Calculations on an H atom (neighbours In at 1.79 Å (which has 4 O), In at 2.14 Å (5 O); nearest O at 2.62 and 2.77 Å) at an O vacancy holding two H (charge +1; as two H on metals; the missing O was bonded to 2 In and 2 Zn; nearest metals In at 2.0 Å, In at 2.2 Å, Zn at 2.2 Å, Zn at 2.3 Å and Ga at 3.4 Å) in InGaZnO$_{4}$ (amorphous, low density, 5.24 g/cm³) with LAK on r2SCAN geometries (remark: a learned potential made the glass; this form is never the stable one in HSE06) yield a l = 0 component of the spin population in the atom's PAW augmentation sphere of 0.000 electrons.